First-principles data

crystal  system  theory  remark  O 1s binding energy shift without final-state effects, relative to the O average in the defect-free film [eV]  initial-state O 1s core-level binding energy shift relative to the same atom in the defect-free structure [eV]
low-density a-InGaZnO4 (ρ = 4.75 g/cm³)  O atom (bonded to 2 In and 1 Zn; 2.77 Å from the defect) at an O vacancy holding two H (charge 0; as two H on metals; the missing O was bonded to 2 In and 1 Ga; nearest metals Ga at 1.7 Å, In at 2.0 Å, In at 2.4 Å, Ga at 3.3 Å and Zn at 3.8 Å)  r²SCAN  not checked against measurements; a learned potential made the glass; with the core hole its sign may differ  -0.15  -0.04